Calculated properties

CaPtIn2(010) surface (Cmcm, no. 63) / r²SCAN / γ_surf: 0.82 J m-2
Sc5As4Se(105) surface (Immm, no. 71) / r²SCAN / vacuum work function: 3.76 eV
Sr2Cu2HfSe5 (C2/m, no. 12) / HSE / theoretical electronic band gap: 0.75 eV
Lu31AlO32(O2)16 (Cm, no. 8) / r²SCAN / net spin moment: 0.00 μB/atom
BaIn2Te4 (Cccm, no. 66) / the study of doping limits (r2SCAN+rVV10, against HSE06's band edges) / EF − EV at the p-type doping limit: 0.32 eV / CBM energy minus n-type Fermi-level pinning energy: -0.40 eV / min(n-type doping limit below CBM, p-type doping limit above VBM): -0.40 eV
trigonal IrTe2 / r2SCAN+D4 / elongation of the crystal's equilibrium form: 1 / flatness of the equilibrium crystal shape: 2.15 / Wulff area fraction of the main facet family: 39 % / average surface energy of the equilibrium crystal shape: 0.64 J m-2 / energy of formation for a particle 5 nanometres in size: -0.171 eV/atom / ECS sphericity: 0.84
Na2Cd(SO4)2 (C2/c, no. 15) / HSE / theoretical minimum vertical gap between the valence and conduction bands: 6.36 eV
RhBi3 (Pnma) / r2SCAN+rVV10 / net spin moment: 0.00 μB/atom